First-principles data

When BrCl3O2Ru2 [C2, monoclinic] is calculated with rev-vdW-DF2, the heat of formation is -0.89 eV atom⁻¹.
When selenium(IV) oxide (SeO2) [P1, triclinic] is calculated with PBEsol+D3(BJ) (remark: doubtful: it includes the strain energy of another functional's geometry), the heat of formation is -0.70 eV atom⁻¹. Experimentally, SeO2 (tetragonal, P42/mbc) has a formation enthalpy of -225.4 kJ/mol (298.15 K).